## HfZrN2 (P-6m2)
r2SCAN+SOC results
average DOS within approximately ±0.2 eV of the Fermi level: 0.257 states/eV per atom